First-principles data

When GaAlN2 (space group P3m1, no. 156) is calculated with r²SCAN, the lattice parameter a is 3.144 Å and the cell parameter along the c axis is 10.18 Å.

We ran r²SCAN on HfZrSi2O8 (space group Cm, no. 8) and found that its lattice parameter a is 12.12 Å, its length of lattice vector b is 3.738 Å, its cell parameter along the c axis is 6.444 Å and its β angle of the conventional unit cell is 107.2 deg.

When B_C (next to 3 Ge and 1 Si) in GeSi3C (space group P1, no. 1) (1 in every 6 substituted) is calculated with GGA-PBEsol, the lattice parameter a is 3.494 Å, the length of lattice vector b is 5.175 Å, the cell parameter along the c axis is 9.509 Å, the mean dopant-site bond length (CN = 4) is 2.055 Å and the volume change per atom is 0.590 %.

When Cl_C in HfZrC2 (space group R-3m, no. 166) (1 in every 32 substituted) is calculated with r²SCAN, the lattice parameter a is 3.320 Å, the cell parameter along the c axis is 16.27 Å, the mean dopant-site bond length (CN = 6) is 2.524 Å and the volume change per atom is 1.299 %.

When WMoSe4 (space group C2/m, no. 12) is calculated with r2SCAN+D3(BJ), the lattice parameter a is 26.68 Å, the length of lattice vector b is 3.302 Å, the cell parameter along the c axis is 5.720 Å, the crystallographic density Dx is 8.039 g/cm^3, the mean nearest-neighbour (NN) spacing is 2.526 Å and the β angle of the conventional unit cell is 102.4 deg.

When Ta4C3 (space group R3m, no. 160) is calculated with GGA-PBE, the lattice parameter a is 3.128 Å and the cell parameter along the c axis is 30.74 Å.

When As_S (next to 4 Hg) in MgHg2ZnS4 (space group Pmm2, no. 25) (6.25% As doping) is calculated with GGA-PBEsol, the lattice parameter a is 4.006 Å, the length of lattice vector b is 3.989 Å, the cell parameter along the c axis is 11.61 Å, the mean dopant-site bond length (CN = 4) is 2.543 Å and the volume change per atom is 0.540 %.

When Cu substituting for Pb in PbF2 (space group Immm) (under +1.6% of biaxial strain in the (110) plane, 1 in 8) is calculated with GGA-PBEsol, the lattice parameter a is 4.003 Å, the length of lattice vector b is 4.234 Å, the cell parameter along the c axis is 5.988 Å, the mean dopant-site bond length (CN = 8) is 2.458 Å and the volume change per atom is -2.083 %.

We ran r²SCAN on As substituting for Ge (site 5 of 15) in SnGe15 (space group P3m1) (1 in 45) and found that its lattice parameter a is 4.053 Å, its cell parameter along the c axis is 26.64 Å, its mean dopant-site bond length (CN = 4) is 2.522 Å and its volume change per atom is 0.470 %.

When Al_Sn (next to 5 S and 1 Se) in Sn2S3Se (space group Ima2, no. 46) (1 in every 8 substituted) is calculated with GGA-PBE, the lattice parameter a is 7.699 Å, the length of lattice vector b is 10.63 Å, the cell parameter along the c axis is 7.230 Å, the mean dopant-site bond length (CN = 6) is 2.489 Å and the volume change per atom is -2.746 %.

When Ti_In (next to 4 Sb) in In2Al2AsSb3 (space group Pmm2, no. 25) (12.5% Ti doping) is calculated with r²SCAN, the lattice parameter a is 4.362 Å, the length of lattice vector b is 4.404 Å, the cell parameter along the c axis is 12.61 Å, the mean dopant-site bond length (CN = 4) is 2.735 Å and the volume change per atom is -0.537 %.

When Zn_Li in Li2O (space group R-3m, no. 166) ((111)-oriented, in-plane biaxial strain of +1.6%, 1 of 16 sites doped) is calculated with GGA-PBEsol, the lattice parameter a is 3.294 Å, the cell parameter along the c axis is 8.204 Å, the mean dopant-site bond length (CN = 4) is 2.126 Å and the volume change per atom is 4.199 %.